Relaxed structures from a DFT study of a Ga vacancy near the interface of pseudomorphic Al0.5Ga0.5N on GaN(0001)

They can include metastable forms and reference structures, such as a clean host or a free molecule. Learned potentials proposed many of the starting structures, and made any amorphous part.

A periodic cell (Al80Ga239N320, charge -3), relaxed in HSE06:
639
Lattice="12.7344 11.0283 0 -12.7344 11.0283 0 0 0 25.6158" pbc="T T T"
N -0.015 1.841 0.733
N -4.778 4.588 0.688
N -1.593 4.597 0.732
N 1.58 4.607 0.686
N 4.776 4.603 0.731
N -6.365 7.336 0.685
N -3.181 7.351 0.733
N -0.005 7.356 0.689
N 3.185 7.359 0.733
N 6.364 7.357 0.689
N -11.147 10.107 0.736
N -7.963 10.054 0.703
N -4.77 10.107 0.731
N -1.592 10.108 0.689
N 1.594 10.112 0.733
N 4.772 10.111 0.689
N 7.958 10.112 0.734
N 11.136 10.108 0.69
N -9.601 12.891 0.704
N -6.331 12.888 0.731
N -3.174 12.867 0.686
N 0.006 12.866 0.735
N 3.182 12.864 0.688
N 6.366 12.867 0.733
N 9.541 12.864 0.69
N -4.771 15.634 0.686
N -1.589 15.625 0.731
N 1.587 15.615 0.689
N 4.776 15.62 0.731
N -3.181 18.386 0.735
N -0.006 18.377 0.689
N 3.178 18.366 0.733
Ga -7.965 11.944 1.184
Ga -3.188 3.673 1.333
Ga 0.006 3.679 1.341
Ga 3.173 3.675 1.325
Ga -4.781 6.428 1.329
Ga -1.588 6.436 1.345
Ga 1.585 6.432 1.33
Ga 4.779 6.432 1.343
Ga -9.547 9.187 1.341
Ga -6.374 9.182 1.324
Ga -3.184 9.195 1.342
Ga -0.007 9.189 1.334
Ga 3.187 9.193 1.348
Ga 6.361 9.187 1.335
Ga 9.555 9.194 1.348
Ga -1.598 11.945 1.331
Ga 4.769 11.945 1.335
Ga 11.135 11.945 1.332
Ga -11.144 11.953 1.341
Ga -4.776 11.955 1.332
Ga 1.597 11.951 1.349
Ga 7.961 11.951 1.349
Ga -6.361 14.702 1.332
Ga -3.193 14.701 1.326
Ga 0.001 14.706 1.347
Ga 3.178 14.703 1.333
Ga 6.371 14.708 1.347
Ga -4.781 17.459 1.331
Ga -1.589 17.463 1.346
Ga 1.584 17.455 1.33
Ga 4.779 17.466 1.34
Ga -0.003 20.217 1.33
N -7.963 11.946 3.247
N -3.187 3.674 3.3
N -0.001 3.679 3.306
N 3.179 3.684 3.3
N -4.777 6.429 3.299
N -1.59 6.434 3.308
N 1.588 6.436 3.3
N 4.776 6.44 3.307
N -9.557 9.185 3.31
N -6.364 9.183 3.3
N -3.179 9.189 3.307
N -0.001 9.191 3.301
N 3.185 9.194 3.309
N 6.363 9.192 3.301
N 9.549 9.193 3.31
N -11.15 11.945 3.31
N -4.768 11.945 3.305
N -1.592 11.946 3.3
N 1.594 11.949 3.31
N 4.772 11.947 3.301
N 7.958 11.949 3.31
N 11.135 11.946 3.301
N -6.366 14.713 3.305
N -3.186 14.704 3.297
N 0 14.704 3.309
N 3.18 14.702 3.3
N 6.368 14.704 3.308
N -4.778 17.464 3.3
N -1.593 17.462 3.308
N 1.586 17.457 3.3
N 4.776 17.459 3.306
N -0.008 20.215 3.3
Ga -0.001 1.837 3.926
Ga -4.775 4.596 3.932
Ga -1.593 4.594 3.927
Ga 1.593 4.595 3.928
Ga 4.774 4.594 3.921
Ga -6.368 7.354 3.928
Ga -3.186 7.352 3.926
Ga 0 7.353 3.932
Ga 3.182 7.351 3.928
Ga 6.367 7.352 3.931
Ga -11.145 10.108 3.923
Ga -7.959 10.123 3.896
Ga -4.778 10.11 3.921
Ga -1.593 10.11 3.931
Ga 1.59 10.109 3.931
Ga 4.775 10.11 3.935
Ga 7.957 10.109 3.931
Ga 11.143 10.11 3.932
Ga -9.539 12.86 3.896
Ga -6.382 12.859 3.89
Ga -3.187 12.866 3.927
Ga -0.003 12.865 3.929
Ga 3.183 12.868 3.935
Ga 6.365 12.867 3.931
Ga 9.551 12.867 3.933
Ga -4.778 15.622 3.926
Ga -1.596 15.622 3.927
Ga 1.59 15.624 3.933
Ga 4.773 15.624 3.928
Ga -3.187 18.38 3.928
Ga -0.001 18.381 3.931
Ga 3.181 18.381 3.925
N -0.004 1.839 5.891
N -4.777 4.594 5.895
N -1.595 4.595 5.892
N 1.589 4.597 5.893
N 4.774 4.598 5.889
N -6.368 7.349 5.893
N -3.185 7.351 5.891
N -0.001 7.353 5.894
N 3.182 7.354 5.892
N 6.366 7.354 5.894
N -11.147 10.108 5.89
N -7.96 10.11 5.876
N -4.775 10.108 5.888
N -1.592 10.11 5.894
N 1.591 10.11 5.894
N 4.774 10.111 5.896
N 7.957 10.11 5.894
N 11.14 10.109 5.895
N -9.551 12.866 5.876
N -6.37 12.866 5.873
N -3.183 12.867 5.891
N -0.001 12.866 5.893
N 3.183 12.866 5.896
N 6.365 12.866 5.895
N 9.548 12.867 5.896
N -4.775 15.625 5.891
N -1.593 15.623 5.892
N 1.591 15.622 5.895
N 4.774 15.621 5.893
N -3.185 18.381 5.893
N -0.002 18.38 5.894
N 3.182 18.377 5.891
Ga -3.184 3.677 6.524
Ga -0.002 3.676 6.52
Ga 3.183 3.673 6.51
Ga -4.777 6.434 6.521
Ga -1.594 6.433 6.522
Ga 1.591 6.433 6.522
Ga 4.774 6.432 6.52
Ga -9.549 9.192 6.51
Ga -6.371 9.193 6.51
Ga -3.187 9.191 6.52
Ga -0.002 9.191 6.524
Ga 3.182 9.19 6.524
Ga 6.366 9.19 6.525
Ga 9.549 9.19 6.524
Ga -11.141 11.949 6.51
Ga -7.96 11.947 6.503
Ga -4.781 11.949 6.509
Ga -1.594 11.948 6.521
Ga 1.59 11.947 6.525
Ga 4.774 11.948 6.526
Ga 7.957 11.947 6.525
Ga 11.142 11.948 6.522
Ga -6.37 14.7 6.509
Ga -3.185 14.704 6.52
Ga -0.002 14.704 6.523
Ga 3.182 14.705 6.525
Ga 6.365 14.705 6.524
Ga -4.777 17.461 6.521
Ga -1.594 17.461 6.522
Ga 1.591 17.462 6.522
Ga 4.774 17.462 6.521
Ga 0 20.219 6.521
N -3.185 3.676 8.483
N -0.003 3.677 8.482
N 3.182 3.676 8.473
N -4.776 6.433 8.481
N -1.593 6.433 8.484
N 1.591 6.435 8.481
N 4.774 6.435 8.482
N -9.552 9.189 8.476
N -6.369 9.19 8.473
N -3.184 9.19 8.482
N 0 9.191 8.483
N 3.182 9.191 8.486
N 6.366 9.191 8.484
N 9.548 9.19 8.485
N -11.145 11.948 8.476
N -7.96 11.947 8.468
N -4.777 11.947 8.475
N -1.592 11.947 8.481
N 1.59 11.947 8.487
N 4.774 11.948 8.485
N 7.957 11.947 8.487
N 11.14 11.947 8.482
N -6.368 14.704 8.475
N -3.184 14.705 8.479
N -0.002 14.704 8.485
N 3.182 14.704 8.484
N 6.365 14.704 8.486
N -4.777 17.462 8.481
N -1.594 17.461 8.484
N 1.59 17.461 8.481
N 4.774 17.46 8.483
N -0.002 20.218 8.48
Ga -0.001 1.837 9.113
Ga -4.776 4.596 9.116
Ga -1.594 4.595 9.117
Ga 1.593 4.595 9.11
Ga 4.773 4.593 9.11
Ga -6.368 7.355 9.11
Ga -3.186 7.352 9.117
Ga 0 7.353 9.115
Ga 3.181 7.351 9.117
Ga 6.367 7.352 9.114
Ga -11.144 10.109 9.11
Ga -7.959 10.111 9.104
Ga -4.779 10.11 9.11
Ga -1.593 10.11 9.114
Ga 1.589 10.109 9.12
Ga 4.775 10.11 9.118
Ga 7.957 10.109 9.12
Ga 11.143 10.11 9.114
Ga -9.55 12.866 9.104
Ga -6.371 12.865 9.107
Ga -3.186 12.866 9.11
Ga -0.004 12.866 9.119
Ga 3.183 12.867 9.118
Ga 6.365 12.866 9.121
Ga 9.551 12.867 9.116
Ga -4.777 15.623 9.11
Ga -1.595 15.623 9.117
Ga 1.591 15.624 9.116
Ga 4.773 15.623 9.119
Ga -3.186 18.379 9.118
Ga -0.001 18.381 9.114
Ga 3.181 18.381 9.113
N -0.005 1.837 11.072
N -4.775 4.596 11.072
N -1.596 4.594 11.076
N 1.593 4.597 11.066
N 4.772 4.594 11.069
N -6.366 7.353 11.066
N -3.187 7.35 11.075
N 0.001 7.354 11.071
N 3.179 7.352 11.076
N 6.368 7.354 11.07
N -11.147 10.108 11.069
N -7.958 10.11 11.06
N -4.779 10.108 11.069
N -1.59 10.111 11.07
N 1.588 10.108 11.079
N 4.776 10.111 11.074
N 7.955 10.108 11.079
N 11.142 10.111 11.07
N -9.55 12.868 11.06
N -6.371 12.865 11.065
N -3.182 12.868 11.066
N -0.004 12.865 11.078
N 3.184 12.868 11.075
N 6.363 12.865 11.08
N 9.551 12.868 11.072
N -4.774 15.625 11.066
N -1.595 15.622 11.076
N 1.593 15.624 11.072
N 4.772 15.621 11.078
N -3.187 18.379 11.077
N 0 18.381 11.069
N 3.179 18.378 11.072
Ga -3.187 3.676 11.72
Ga 0.002 3.677 11.704
Ga 3.181 3.673 11.712
Ga -4.779 6.433 11.717
Ga -1.591 6.434 11.708
Ga 1.588 6.431 11.717
Ga 4.776 6.433 11.704
Ga -9.549 9.193 11.7
Ga -6.372 9.19 11.712
Ga -3.184 9.192 11.704
Ga -0.004 9.189 11.719
Ga 3.184 9.191 11.709
Ga 6.364 9.188 11.719
Ga 9.552 9.191 11.708
Ga -11.14 11.949 11.7
Ga -7.962 11.946 11.709
Ga -4.777 11.949 11.701
Ga -1.597 11.946 11.717
Ga 1.591 11.949 11.709
Ga 4.772 11.946 11.721
Ga 7.96 11.949 11.709
Ga 11.14 11.946 11.717
Ga -6.367 14.704 11.7
Ga -3.188 14.702 11.715
Ga 0 14.706 11.708
Ga 3.18 14.704 11.72
Ga 6.368 14.707 11.709
Ga -4.779 17.459 11.716
Ga -1.591 17.462 11.707
Ga 1.588 17.461 11.717
Ga 4.776 17.464 11.704
Ga -0.003 20.217 11.715
N -9.52 9.208 13.648
N -11.113 11.966 13.647
N -4.745 11.966 13.647
N -6.337 14.722 13.647
N -3.214 3.659 13.683
N 0.03 3.695 13.652
N 3.152 3.659 13.671
N -4.806 6.416 13.68
N 1.561 6.416 13.679
N -1.561 6.451 13.658
N 4.805 6.453 13.653
N -6.398 9.173 13.672
N -3.152 9.207 13.652
N -0.03 9.173 13.682
N 3.214 9.209 13.659
N 6.336 9.174 13.683
N 9.58 9.208 13.659
N -7.99 11.93 13.666
N -1.623 11.93 13.679
N 4.744 11.931 13.685
N 11.111 11.93 13.679
N 1.622 11.966 13.661
N 7.989 11.966 13.661
N -3.215 14.687 13.677
N 0.029 14.723 13.659
N 3.153 14.688 13.684
N 6.397 14.724 13.661
N -4.807 17.445 13.679
N 1.56 17.444 13.68
N -1.563 17.479 13.658
N 4.805 17.479 13.653
N -0.033 20.2 13.676
Ga 0.005 1.84 14.281
Al -4.776 4.597 14.272
Ga -1.586 4.596 14.286
Al 1.591 4.592 14.267
Ga 4.778 4.595 14.279
Al -6.37 7.354 14.268
Ga -3.182 7.355 14.284
Al -0.001 7.351 14.271
Ga 3.186 7.352 14.284
Al 6.364 7.35 14.269
Ga -11.14 10.112 14.276
Al -7.961 10.112 14.266
Ga -4.774 10.113 14.279
Al -1.596 10.109 14.269
Ga 1.593 10.111 14.285
Al 4.773 10.108 14.271
Ga 7.961 10.111 14.285
Al 11.142 10.109 14.27
Al -9.55 12.864 14.265
Ga -6.368 12.866 14.282
Al -3.189 12.865 14.267
Ga -0.001 12.868 14.285
Al 3.181 12.868 14.271
Ga 6.37 12.87 14.286
Al 9.551 12.866 14.271
Al -4.779 15.62 14.267
Ga -1.593 15.624 14.286
Al 1.588 15.625 14.271
Ga 4.777 15.63 14.287
Ga -3.183 18.381 14.285
Al -0.002 18.381 14.27
Ga 3.186 18.385 14.282
N -7.992 10.092 16.147
N -9.582 12.847 16.147
N 0.028 1.856 16.228
N -4.807 4.577 16.163
N -1.561 4.611 16.238
N 1.558 4.577 16.154
N 4.806 4.615 16.221
N -6.401 7.332 16.154
N -0.032 7.334 16.162
N 6.334 7.335 16.159
N -3.154 7.369 16.235
N 3.212 7.37 16.235
N -11.118 10.124 16.218
N -4.743 10.126 16.221
N -1.624 10.091 16.159
N 1.621 10.127 16.238
N 4.742 10.092 16.163
N 7.987 10.127 16.238
N 11.109 10.091 16.16
N -3.216 12.849 16.154
N 3.151 12.85 16.164
N 9.519 12.848 16.162
N -6.339 12.883 16.222
N 0.028 12.884 16.237
N 6.395 12.885 16.239
N -4.807 15.605 16.154
N -1.566 15.64 16.237
N 1.558 15.606 16.163
N 4.804 15.643 16.239
N -3.156 18.398 16.236
N -0.034 18.362 16.16
N 3.212 18.396 16.229
Ga -3.191 3.672 16.816
Al 0.012 3.676 16.814
Ga 3.179 3.666 16.814
Ga -4.789 6.434 16.818
Al -1.586 6.436 16.811
Ga 1.584 6.421 16.817
Al 4.781 6.431 16.809
Al -9.544 9.2 16.805
Ga -6.379 9.192 16.815
Al -3.183 9.197 16.81
Ga -0.012 9.184 16.814
Al 3.188 9.191 16.809
Ga 6.358 9.182 16.813
Al 9.558 9.194 16.808
Al -11.131 11.949 16.804
Ga -7.968 11.943 16.84
Ga -1.609 11.943 16.816
Ga 4.765 11.943 16.813
Ga 11.14 11.943 16.818
Al -4.777 11.95 16.813
Al 1.595 11.952 16.809
Al 7.966 11.952 16.808
Al -6.365 14.702 16.812
Ga -3.201 14.696 16.819
Al 0.002 14.709 16.81
Ga 3.173 14.704 16.815
Al 6.373 14.713 16.81
Ga -4.787 17.45 16.816
Al -1.587 17.465 16.81
Ga 1.585 17.462 16.819
Al 4.781 17.474 16.815
Ga -0.005 20.216 16.817
N 0.04 3.692 18.702
N 3.159 3.671 18.743
N -1.555 6.451 18.7
N 4.81 6.461 18.695
N -9.533 9.209 18.673
N -6.384 9.171 18.743
N -3.143 9.206 18.696
N 3.218 9.213 18.698
N 9.582 9.212 18.698
N -11.117 11.954 18.673
N -4.733 11.958 18.68
N 1.628 11.969 18.698
N 7.991 11.969 18.699
N -6.337 14.736 18.68
N 0.031 14.723 18.699
N 6.401 14.727 18.701
N -1.562 17.479 18.699
N 4.808 17.488 18.703
N -3.213 3.658 18.769
N -4.806 6.415 18.767
N 1.561 6.416 18.767
N -0.029 9.173 18.767
N 6.335 9.176 18.768
N -7.992 11.928 18.765
N -1.621 11.928 18.765
N 4.743 11.932 18.768
N 11.11 11.929 18.767
N -3.22 14.684 18.77
N 3.152 14.689 18.769
N -4.808 17.448 18.765
N 1.557 17.443 18.768
N -0.039 20.197 18.766
Al -4.778 4.597 19.344
Ga -1.572 4.595 19.347
Ga 4.786 4.587 19.348
Al -0.003 7.346 19.343
Al 6.359 7.346 19.342
Ga -3.176 7.36 19.345
Ga 3.194 7.352 19.344
Ga -11.123 10.121 19.349
Ga -4.777 10.123 19.348
Al -1.602 10.106 19.342
Ga 1.6 10.114 19.342
Al 4.769 10.107 19.34
Ga 7.968 10.115 19.342
Al 11.14 10.107 19.343
Ga 0.003 12.871 19.344
Al 3.177 12.867 19.341
Ga 6.376 12.876 19.342
Al 9.55 12.862 19.342
Ga -1.593 15.625 19.348
Al 1.582 15.625 19.343
Ga 4.783 15.643 19.347
Ga -3.179 18.384 19.344
Al -0.007 18.379 19.343
Ga 0.034 1.833 19.364
Al 1.603 4.579 19.36
Al -6.376 7.37 19.36
Al -7.968 10.111 19.397
Al -9.554 12.858 19.397
Ga -6.377 12.861 19.428
Al -3.208 12.854 19.353
Al -4.799 15.61 19.353
Ga 3.194 18.413 19.364
N -4.803 4.562 21.233
N 1.542 4.618 21.24
N -6.374 7.295 21.241
N -0.037 7.344 21.233
N 6.33 7.347 21.233
N -8.002 9.857 21.17
N -1.618 10.086 21.233
N 4.739 10.096 21.232
N 11.099 10.088 21.233
N -3.159 12.84 21.237
N 3.153 12.847 21.232
N 9.499 12.843 21.232
N -9.789 12.955 21.17
N 1.548 15.588 21.232
N -4.788 15.66 21.237
N -0.046 18.356 21.233
N -0.023 1.848 21.314
N -1.562 4.613 21.305
N 4.81 4.63 21.298
N -3.145 7.365 21.303
N 3.216 7.382 21.302
N -11.127 10.118 21.302
N -4.729 10.123 21.299
N 1.626 10.13 21.302
N 7.985 10.131 21.303
N 0.047 12.88 21.302
N 6.393 12.885 21.302
N -6.124 13.007 21.256
N -1.561 15.641 21.304
N 4.805 15.638 21.304
N -3.149 18.414 21.302
N 3.178 18.355 21.314
Ga 3.188 3.619 21.86
Ga -3.187 3.666 21.868
Al 0.023 3.672 21.865
Ga -4.782 6.424 21.869
Al -1.582 6.436 21.87
Ga 1.581 6.431 21.87
Al 4.78 6.428 21.869
Al -9.52 9.205 21.865
Ga -6.415 9.222 21.86
Al -3.186 9.197 21.869
Ga -0.012 9.186 21.869
Al 3.19 9.194 21.871
Ga 6.354 9.186 21.869
Al 9.558 9.199 21.871
Ga -1.589 11.939 21.872
Ga 4.765 11.945 21.869
Ga 11.121 11.94 21.872
Al -11.113 11.967 21.865
Al -4.781 11.971 21.857
Al 1.603 11.952 21.871
Al 7.959 11.953 21.871
Al -6.35 14.689 21.857
Ga -3.214 14.689 21.859
Al -0.001 14.702 21.87
Ga 3.172 14.705 21.867
Al 6.374 14.713 21.87
Ga 1.57 17.446 21.871
Ga -4.782 17.471 21.872
Al -1.591 17.464 21.87
Al 4.781 17.483 21.865
Ga -0.002 20.217 21.868
N -3.217 3.653 23.831
N 0.034 3.698 23.769
N 3.147 3.672 23.835
N -4.801 6.405 23.834
N 1.557 6.425 23.835
N -1.553 6.453 23.769
N 4.81 6.463 23.769
N -9.53 9.196 23.775
N -6.389 9.16 23.835
N -3.141 9.207 23.769
N -0.031 9.174 23.832
N 3.22 9.216 23.768
N 6.331 9.177 23.831
N 9.581 9.214 23.77
N -1.614 11.925 23.836
N 4.741 11.93 23.831
N 11.096 11.925 23.837
N -11.126 11.963 23.775
N -4.72 11.963 23.766
N 1.631 11.968 23.769
N 7.988 11.969 23.769
N -6.327 14.746 23.766
N -3.217 14.686 23.828
N 0.033 14.72 23.768
N 3.148 14.684 23.83
N 6.402 14.724 23.768
N 1.547 17.432 23.836
N -4.808 17.456 23.836
N -1.562 17.481 23.769
N 4.81 17.479 23.768
N -0.043 20.195 23.833
N -7.999 11.924 24.098
Ga -6.401 12.847 24.311
Ga 0.011 1.836 24.385
Al -4.775 4.593 24.4
Ga -1.58 4.596 24.387
Al 1.598 4.591 24.391
Ga 4.781 4.584 24.377
Al -6.368 7.359 24.39
Ga -3.178 7.358 24.388
Al -0.002 7.352 24.401
Ga 3.191 7.353 24.389
Al 6.361 7.35 24.4
Ga -11.128 10.118 24.383
Al -7.962 10.137 24.368
Ga -4.783 10.12 24.377
Al -1.598 10.107 24.4
Ga 1.597 10.113 24.391
Al 4.771 10.109 24.401
Ga 7.963 10.114 24.392
Al 11.141 10.108 24.4
Al -9.528 12.85 24.368
Al -3.194 12.861 24.393
Ga 0.004 12.868 24.393
Al 3.18 12.867 24.401
Ga 6.371 12.873 24.392
Al 9.547 12.863 24.402
Al -4.787 15.62 24.393
Ga -1.594 15.623 24.385
Al 1.583 15.621 24.401
Ga 4.78 15.634 24.387
Ga -3.18 18.386 24.392
Al -0.006 18.379 24.399
Ga 3.184 18.391 24.384
